Compound & Method & Remark & Result \\
\hline
H loss from cyclo[C(CHCH$_2$)CHCHCHCHCH]* to the surface, giving cyclo[C(CHCH)CHCHCHCHCH]* + H*, on Ru(10$\bar{1}$5) & rev-vdW-DF2 & this method missed its lab check & E$_{TS}$ − E$_{IS}$, with the adsorbed reactant as initial state 0.57 eV; TS energy vs. gas-phase reactant -3.35 eV \\
elementary step CH$_2$C(O)CC(C)O* + * → CH$_2$C(C)O* + CCO* on Mo(110) & r2SCAN+rVV10//rev-vdW-DF2 & the same calculation in rev-vdW-DF2 missed its lab check & E$_{TS}$ − E$_{IS}$, with the adsorbed reactant as initial state 0.83 eV \\